According to LDA, Cd₄SeTe₄Zn (I4̄m2) (biaxially strained by -0.75% in the (001) plane) has a strain-induced change in total energy of 0.504 meV atom⁻¹ and a mean biaxial stress (tension positive) of -0.349 GPa.
According to Vashishta (force field), cubic indium monophosphide (F4̄3m) ((110) biaxial strain, ε_∥ = +2%, ε_⊥ = 0) has a strain-induced change in total energy of 9.953 meV atom⁻¹ and a mean biaxial stress (tension positive) of 2.999 GPa.
According to r²SCAN, Na2LiRhH6 (P-3m1) (+1.6% biaxial strain in the (0001) plane, other dimensions held) has a strain-induced change in total energy of 1.129 meV atom⁻¹ and a mean biaxial stress (tension positive) of 0.948 GPa.
According to r²SCAN, HfMg₂O₆Ti (R3) (uniaxial ε_[0001] = +1.5%, ε_⊥ = 0) has a strain-induced change in total energy of 2.162 meV atom⁻¹ and a tension-positive uniaxial stress of 4.263 GPa.
According to SevenNet-l3i5+D3(BJ) (machine-learned potential), CaMg5Se6 (C2/m) (-0.5% biaxial strain in the (100) plane) has a strain-induced change in total energy of 0.386 meV atom⁻¹ and a mean biaxial stress (tension positive) of -0.602 GPa.
According to PBEsol, BeCd₄MgSe₂Te₄ (C2) (+1% uniaxial strain parallel to [010]) has a strain-induced change in total energy of 0.245 meV atom⁻¹ and a tension-positive uniaxial stress of 0.269 GPa.
At the rVV10 level, GaSSeTl (C2/m) (+3% uniaxial strain parallel to [100]) shows a strain-induced change in total energy of 2.588 meV atom⁻¹ and a tension-positive uniaxial stress of 1.083 GPa.
According to PET-OMat-S (machine-learned potential), Ga₂NP (P3m1) ((101̄0) biaxial strain, ε_∥ = +2.4%, ε_⊥ = 0) has a strain-induced change in total energy of 13.54 meV atom⁻¹ and a mean biaxial stress (tension positive) of 5.316 GPa.